Calculated properties

- SnO$_{2}$ in non-crystalline form, reaction Sn-O + HCl → Sn-Cl + H-O of one molecule with one Sn-O bond, at one 2.22 Å bond picked as typical, with the attacked Sn bonded to 7 O, and the leaving O to 3 Sn at angles of 113° and 139° to the bond: r2SCAN+rVV10 (remark: a learned potential made the glass) computed Γ-point band gap of the cell before the molecule is introduced 1.05 eV
- monoclinic Ga$_{2}$O$_{3}$, nickel at the gallium position, octahedral Ga site, charge +1, no free-carrier scattering, 1e20 defects/cm³: HSE06 (partly with r2SCAN force constants) + T-matrix and Boltzmann transport (remark: the same calculation in r2SCAN missed its lab check on dopants that give free carriers; the defect's scattering is probably a little low; the change in the bonds probably reaches beyond the atoms calculated; the longest shear waves are probably too slow) average rate of phonon scattering by defects at 1 THz 0.11 ns⁻¹
- H$_{2}$S/zb-ZnS(110) (one molecule per top-layer Zn, 1/3 dissociated into SH and H), band of the S-H stretch of hydrogen-bonded SH2 bonded to Zn (the lower in wavenumber of 2 such; one mode per cell) at the reacting site before the step S-H* + MoO2Cl2 → S-MoO2Cl* + HCl, 1.2 nm² cell: DFT (PBEsol) mean bond distance of the stretching bonds 1.411 Å
- α-cristobalite SiO2(101) with 4.9 single silanols per nm², reaction O-SiH2I* + N2O → O-SiHI(OH)* + N2 (oxidant's insertion; following O-H* + SiH2I2 → O-SiH2I* + HI; the grafted Si is bonded to one O of the surface), 1.63 nm² cell: transition-state theory on HSE06-D3(BJ)//r2SCAN+rVV10 with a CCSD(T) cluster correction (remark: not checked against measurements) log10 of the rate constant (s⁻¹) for reaction from the adsorbed state at 300 °C -4.8, log10 of the rate constant (s⁻¹) for reaction from the adsorbed state at 400 °C -2.2
- Rh(acac)(CO)$_{2}$* → Rh(CH$_{3}$C(O)CHC(CH$_{2}$)O)(CO)$_{2}$* + H* on Rh(211) with 5.6 preadsorbed Al atoms per nm², 1.78 nm² cell, acac: acetylacetonate: optB88-vdW//rev-vdW-DF2 (remark: the same calculation in rev-vdW-DF2 missed its lab check on clean surfaces' barriers; it may split as it lands) intrinsic activation energy of the surface step, from the adsorbed reactant 1.25 eV
- Si(100)-(2×1), with one OH and one H on each dimer, and every OH on the same side of the row, C atom (bonded to 3 H and N; one of 8 alike) of intact adsorbed Zr(NMe2)4, coverage 0.85 per nm²: r2SCAN ΔSCF on r2SCAN+rVV10 geometries (remark: not checked against measurements; the surface is metastable, as it has a lower form; at best metastable, as a reacted form is lower) C 1s core-level shift (CLS) vs. gas-phase Zr(NMe2)4 C bonded to 3 H and N, mean of 8 alike atoms -1.31 eV, initial-state part of the C 1s shift (relative to C bonded to 3 H and N in gaseous Zr(NMe2)4, a mean over 8 such atoms) 0.13 eV, relaxation (final-state) contribution to the C 1s core-level shift relative to C bonded to 3 H and N in gaseous Zr[N(CH3)2]4, mean over 8 such atoms -1.44 eV
- 4H-SiC [P63mc], Re on Si's site, 4H polytype, charge +2, spin 1/2, on the quasi-cubic site of Si, about C1 symmetry, nucleus: Si with 4 C at 1.86 to 1.93 Å, 3.11 Å from the atom with the most spin: r2SCAN on HSE06 geometries (remark: the isotropic part lacks core polarization) A$_{iso}$(²⁹Si) -33.9 MHz, anisotropic part b of the silicon-29 hyperfine interaction (where A∥ = a + 2b) -2.79 MHz
- interstitial F in amorphous InGaZnO4 (cooled at 3 K/ps), mean over sites: r2SCAN + transition-state theory (remark: a learned potential made the glass; not checked against measurements; a lower hop is often missed; one hop doesn't show how mobile it is) log10 k$_{hop}$ for F relocating by its lowest-barrier hop, k in s⁻¹, q = -1, 100 °C 0.0, log10 k$_{hop}$ for F relocating by its lowest-barrier hop, k in s⁻¹, q = -1, 250 °C 3.7, log10 k$_{hop}$ for F relocating by its lowest-barrier hop, k in s⁻¹, q = -1, 400 °C 5.8
- NO overlayer on the Al/Cu-terminated θ-CuAl$_{2}$(101) surface, 1.41 nm² cell: r2SCAN+rVV10//rev-vdW-DF2 (remark: not checked against measurements; the surface itself rearranges) adsorption energy per adsorbate averaged over the adlayer, 4.3 per square nanometre, negative if bound -2.99 eV, adsorption energy per adsorbate averaged over the adlayer, 5.7 per square nanometre, negative if bound -2.89 eV
- shorted MIM structure with TiN(001) plates and a (001)-oriented P4mm PbZr$_{0.5}$Ti$_{0.5}$O$_{3}$ insulator, 17 cation planes thick, ending in PbO, ordered alloy, rock-salt TiN strained to fit the film, abrupt single-domain model: TASK on r2SCAN+rVV10 geometries (remark: not checked against measurements; the electrode is strained by up to 5.5%; sensitive to spin; a band edge is near the Fermi level in r2SCAN+rVV10, so carriers may spill into the film) electric field in the film perpendicular to the interfaces (positive in the polarisation direction) 2.4 MV/cm
- cubic Au [Fm$\bar{3}$m, No. 225], boron interstitial defect, most stable site, B next to 6 Au, B taken from B2H6 with release of H2: r2SCAN+rVV10 on rescaled r2SCAN geometries (remark: the same calculation in r2SCAN missed its lab check on heats of solution) solution energy E$_{sol}$ excluding zero-point energy 1.92 eV, zero-point-corrected dissolution energy (zero-point term from r²SCAN) 1.57 eV
- reaction Sc(N(CH3)2)3* → Sc(N(CH3)2)2* + N(CH3)2* on Al/Sc-terminated Al3Sc(111) precovered with 10.3 Sc per nm², 2.03 nm² cell: harmonic transition-state theory on rev-vdW-DF2 (remark: this method missed its lab check on clean surfaces' barriers; may be too fast, as any rise to the separated fragments isn't counted) decadic logarithm of the forward rate coefficient in s⁻¹ at 200 °C 6.0, decadic logarithm of the forward rate coefficient in s⁻¹ at 300 °C 7.1, decadic logarithm of the forward rate coefficient in s⁻¹ at 400 °C 7.9, common logarithm of the reaction probability per molecule striking the surface from the gas at 300 °C 0.0
- zinc-blende GaAs [F-43m], Te on As's site next to a vacancy of As, net spin 0 μB at charge +2 and 1 μB at charge +1: DD-r2SCAN (remark: one charge is never the lowest (negative U); one vibration describes it poorly; such barriers missed their lab check, and real ones can be far lower) Marcus barrier for conduction-band electron capture by the +2 charge state 0.04 eV, ΔE$_{b}$ for hole capture, q = +1 (classical, from potential energy curves along the configuration coordinate) 0.03 eV, Marcus hole-capture barrier, q = +1 0.01 eV
- cathodic half-reaction [TiF$_{2}$(OH)$_{3}$(H$_{2}$O)]⁻ + H⁺ + e⁻ → [TiF$_{2}$(OH)$_{2}$(H$_{2}$O)$_{2}$]⁻ in aqueous medium: LC-ωPBE-D3(BJ)/SMD//B3LYP-D4 with no outer waters (remark: the same calculation in ωB97M-V/SMD missed its lab check; the method's mean absolute error on like measurements is 0.44 V) E⁰ vs. standard hydrogen electrode -0.28 V
- Zr$_{2}$Al$_{2}$O$_{7}$ in non-crystalline form, one H2 molecule, at one cell's bottleneck, in a ring of 3 Al, 2 Zr and 5 O atoms, centred 1.17 Å from the nearest atom of the undisturbed glass, closest contact H to O 1.74 Å: transition-state theory on r2SCAN+rVV10 (remark: not checked against measurements; a learned potential made the glass; bonds of the glass change; for the intact gas, which may also react with the glass; a lower path may be missing; uncertain by an order of magnitude or more; a real film may be far more permeable) common logarithm of that cell's permeation coefficient in mol/(m s Pa) for a dilute gas at 25 °C -52.9, common logarithm of that cell's permeation coefficient in mol/(m s Pa) for a dilute gas at 200 °C -38.4, common logarithm of that cell's permeation coefficient in mol/(m s Pa) for a dilute gas at 400 °C -31.1
- Al diffusion along the coincidence interface of Cu(111) with bcc Ta(110), matched at 14:10 surface cells, rotated by 10.2°, Ta strained by 3.1% and -2.7%: DFT (r2SCAN) (remark: this method missed its lab check; an idealized interface) substitutional aluminum energy relative to the most stable aluminum state there 0.00 eV, relative stability of the Al_Cu–V_Cu pair (energy above the most stable Al state there) 0.46 eV